Calculated properties

compound, space group, system, method, remark, substitution energy [eV]
La2Cd2PSbO2, P4mm, "S substituting for O, 1 in 8", SevenNet-0 (machine-learned potential), -, 3.41
GeS2, "P42/nmc, #137", "Cr_Ge defect, 1 in every 8 substituted", HSE06+D3(BJ), doubtful: it includes the strain energy of another functional's geometry, 0.37
KV3Sb5, "P6/mmm, #191", "Bi_Sb defect (6-fold site), 1 in every 15 substituted", hybrid DFT (HSE06), -, 0.75
Mg4Pd3In, P4/mmm, "Sn substituting for Mg, 1 in 16", TM, doubtful: it includes the strain energy of another functional's geometry, -0.08
Al2O3, Pbcn, "Te substituting for Al, 1 in 16", SevenNet-l3i5 (machine-learned potential), -, 8.63
La3Ga4Cl, "I4/mcm, #140", "F_Cl defect, 1 in every 4 substituted", SevenNet-0 (machine-learned potential), -, -1.64
rhombohedral β-CuCNS, -, "Ru_Cu defect, 1 in every 8 substituted", PET-OMat-S (machine-learned potential), -, 2.45
C15 NbCr2, "Fd-3m, #227", "Ru_Cr defect, 1 in every 16 substituted", DFT (PBEsol), -, -0.13
Li2TiTeO6, "R3, #146", "Cd_Li defect (3-fold site), 1 in every 8 substituted", DFT (PBEsol), -, 2.96
MgVO3, "Cmcm, #63", "Ga_Mg defect, 1 in every 6 substituted", DFT (r2SCAN), -, 3.64
Zn2SnSiP4, "I-4, #82", "As_P defect, 1 in every 16 substituted", DFT (PBEsol), -, 0.23
V3Al, P4/mmm, "Ti substituting for V (9-fold site), 1 in 24", MS-B86bl, doubtful: it includes the strain energy of another functional's geometry, -0.11
Pt2Se3Te, P2/m, "Bi substituting for Te, 1 in 4", rev-vdW-DF2, doubtful: it includes the strain energy of another functional's geometry, 0.24
Fr4AuBr3, "Cmmm, #65", "Cu_Au defect, 1 in every 4 substituted", r2SCAN+D3(BJ)-ATM, doubtful: it includes the strain energy of another functional's geometry, 1.83
Zr4GaGe7, C2, "Pb substituting for Ga, 1 in 4", SOGGA, doubtful: it includes the strain energy of another functional's geometry, 1.31
TaNbW4, P-3m1, "Ti substituting for Ta, 1 in 6", PET-OMAD-S (machine-learned potential), -, -0.04
MgPd2Ag, "P4/mmm, #123", "Li_Pd defect, 1 in every 16 substituted", DFT (PBEsol), -, -0.08
ZrTi2C3, "I4/mmm, #139", "N_C defect (next to 2 Ti and 4 Zr), 1 in every 15 substituted", PET-OMat-S (machine-learned potential), -, -2.48
Ag2HgSnSe2Te2, "C2, #5", "Mn_Ag defect, 1 in every 8 substituted", hybrid DFT (HSE06), -, -0.66
TaSn2S2Se4, "P3m1, #156", "Cl_S defect (next to 3 Ta), 1 in every 8 substituted", optB88-vdW, doubtful: it includes the strain energy of another functional's geometry, -0.69
Cs2TeI4, "I4/mmm, #139", "Br_Te defect, 1 in every 4 substituted", r2SCAN+D3(BJ), doubtful: it includes the strain energy of another functional's geometry, 1.25
SiGeO4, Cmmm, "V substituting for Si, 1 in 4", DFT (r2SCAN), doubtful: it includes the strain energy of another functional's geometry, 0.71
Zr5ZnSn3, "P63/mcm, #193", "Ga_Sn defect, 1 in every 12 substituted", MACE-MPA-0 (machine-learned potential), -, 0.40
monoclinic Sr2SiO4, -, "Ag_Si defect, 1 in every 4 substituted", DFT (r2SCAN), -, 12.72
monoclinic MgWO4, -, "Co_Mg defect, 1 in every 8 substituted", r2SCAN+rVV10, -, 4.03
In5GaN4As2, P1, "P substituting for As (next to 1 Ga and 3 In), 1 in 4", DFT (PBEsol), -, -0.32
L12 TiCo3, Pm-3m, "Mn substituting for Ti, 1 in 8", DFT (r2SCAN), doubtful, 0.94
RbAcIn2Br6, R3, "Zn substituting for In (site 1 of 2), 1 in 6", DFT (r2SCAN), -, 1.54
GaB2P2Sb, "P3m1, #156", "Si_P defect (next to 3 B and 1 Ga), 1 in every 8 substituted", DFT (PBEsol), -, 0.10
Ti3Cu2O, "P4132, #213", "Ni_Cu defect, 1 in every 8 substituted", r2SCAN+rVV10, doubtful: it includes the strain energy of another functional's geometry, -0.37
SrHfPt, P4/nmm, "Zr substituting for Hf, 1 in 8", r2SCAN+SOC, doubtful: it includes the strain energy of another functional's geometry, 0.02
ordered GaAs0.5Sb0.5, "P1, #1", "Ge_Ga defect (site 8 of 8), 1 in every 16 substituted", DFT-LDA, doubtful: it includes the strain energy of another functional's geometry, 1.05